DFT results

compound & symmetry & case & theory & remark & energy of substitution [eV] \\
\hline
TaRh & Pmma, #51 & titanium at the tantalum position (Ti$_{\mathrm{Ta}}$) (site 1 of 2), substitution level 1/12 & PET-OMAD-S (machine-learned potential) & - & -0.46 \\
TiTa$_{6}$W & Pm$\bar{3}$, #200 & hafnium at the titanium position (Hf$_{\mathrm{Ti}}$), substitution level 1/4 & HSE06 hybrid DFT & doubtful: it includes the strain energy of another functional's geometry & 0.49 \\
Hf$_{2}$TiCrN$_{4}$ & I$\bar{4}$m2, #119 & iron at the chromium position (Fe$_{\mathrm{Cr}}$), substitution level 1/4 & r2SCAN meta-GGA & doubtful & 0.73 \\
Hg$_{3}$ZnTe$_{4}$ & R3m, #160 & indium at the zinc position (In$_{\mathrm{Zn}}$), substitution level 1/4 & SevenNet-0 (machine-learned potential) & - & 0.07 \\
Mg$_{3}$MoN$_{4}$ & Pmn2$_{1}$, #31 & gallium at the magnesium position (Ga$_{\mathrm{Mg}}$) (site 1 of 2), substitution level 1/12 & optB88-vdW & doubtful: it includes the strain energy of another functional's geometry & 2.61 \\
MgAgSb & I$\bar{4}$c2, #120 & germanium at the antimony position (Ge$_{\mathrm{Sb}}$), substitution level 1/8 & r2SCAN meta-GGA & - & 0.69 \\
In2GaAs2Sb & P-3m1 & Al substituting for Ga, 1 in 4 & DFT (PBEsol) & - & -0.35 \\
EuRu2P2 & I4/mmm & Os substituting for Ru, 1 in 10 & r2SCAN meta-GGA & doubtful: it relaxed to a cell whose proportions differ from the given one's by over 8% & 0.66 \\
BeAg2GeSe4 & I-4 & Bi substituting for Se, 1 in 16 & AM05 & doubtful: it includes the strain energy of another functional's geometry & 1.95 \\
CdHgZn$_{2}$Te$_{4}$ & P$\bar{4}$m2, #115 & gallium at the mercury position (Ga$_{\mathrm{Hg}}$), substitution level 1/4 & MACE-MPA-0 (machine-learned potential) & - & 0.07 \\
In2BAs3 & P3m1 & Cd substituting for In (site 4 of 4), 1 in 16 & AM05 & doubtful: it includes the strain energy of another functional's geometry & 0.54 \\
Sr2Zn2GeSn & P-6m2 & Al substituting for Ge, 1 in 4 & SOGGA & doubtful: it includes the strain energy of another functional's geometry & 1.11 \\
Y$_{2}$NO & R$\bar{3}$m, #166 & carbon at the nitrogen position (C$_{\mathrm{N}}$), substitution level 1/7 & DFT (PBEsol) & - & 2.46 \\
TiRuSi & Pnma, #62 & aluminum at the silicon position (Al$_{\mathrm{Si}}$), substitution level 1/8 & DFT (PBEsol) & - & 1.39 \\
Mg$_{3}$Ir$_{2}$CuIn$_{3}$ & P$\bar{6}$2m, #189 & cadmium at the magnesium position (Cd$_{\mathrm{Mg}}$), substitution level 1/9 & DFT-LDA & doubtful: it includes the strain energy of another functional's geometry & 0.73 \\
beta-Nb2C & P-31m & Cr substituting for Nb, 1 in 18 & r2SCAN meta-GGA & - & 1.51 \\